With r2SCAN meta-GGA, we obtain for Sc7CrW12O48 (scandium chromium tungsten oxide) (P1) a density of 4.52 g/cm³, an energy above competing phases of 5 meV/atom and a cohesive energy of 6.61 eV/atom.
Calculations on 1T-titanium ditelluride (P-3m1) with optB86b-vdW yield a net moment of 0.0 μB per atom.